First-principles data

LaAuGaAl2 (Imm2), (100) surface, 4.3 Å film / HSE03 / theoretical E_gap: 0.00 eV
CaCo2B2N (No. 139), (100) facet, 5.1 Å thick / DFT (PBEsol) / theoretical E_gap: 0.00 eV